| Formula | Space group | System | Functional | Remark | Result | measured |
|---|---|---|---|---|---|---|
| SrGeSSe | P4/mmm, no. 123 | - | PET-OMat-S (machine-learned potential) | without LO-TO splitting | ω_max(Γ) 257 cm-1 | - |
| Zr4CuZn | P4/mmm, no. 123 | fixed Ti4CuZn cell | MACE-MPA-0 (machine-learned potential) | - | lowest Γ-point phonon frequency excluding acoustic modes (imaginary reported as negative) 102.8 cm-1 | - |
| TaV3WRu | Imm2 | - | r2SCAN | - | formation energy per atom -0.21 eV atom⁻¹ | - |
| ordered ZnSe0.5Te0.5 | I-42d, no. 122 | - | LDA | - | average electron effective mass 0.08 m₀ | - |
| monoclinic tungstia | P21/c, no. 14 | uniaxially strained by -3% along [100], zero transverse strain | LDA | - | calculated band gap 1.89 eV | WO3 (P21/c): band gap = 2.6 eV (n-type) |
| YScInAl | P4mm | - | r2SCAN+SOC | - | D(E) averaged from about 0.2 eV below to about 0.2 eV above EF 0.463 states/eV per atom | - |
| ordered NaBeAs0.5P0.5 | C2/m, no. 12 | - | vdW-DF3-opt1 | - | directional harmonic mean hole mass ⟨1/mh*⟩⁻¹ 0.372 m₀; mixing energy relative to NaBeP and NaBeAs in the P63/mmc structure 2.803 meV atom⁻¹ | - |
| ordered Sb2S0.5Se1.5Te | R3m, no. 160 | - | HSE06+D3(BJ) | - | average electron effective mass 0.28 m₀ | - |
| Bi5SbWO12 | P1, no. 1 | (010) in-plane biaxial strain of +4.5% | r2SCAN | - | E(ε) − E(0) 17.56 meV atom⁻¹; average in-plane normal stress (+ tensile, − compressive) 3.395 GPa | - |
| ordered Ti0.5Zr0.5SnP | P4mm, no. 99 | - | vdW-DF3-opt1 | doubtful: it includes the strain energy of another functional's geometry | formation energy per atom -0.43 eV atom⁻¹ | - |
| HfZrAl | Pm, no. 6 | - | PBEsol | - | calculated band gap 0.00 eV | - |
| Cs3Rb3H3BrCl2 | Cm | - | LDA | - | average electron effective mass 0.47 m₀ | - |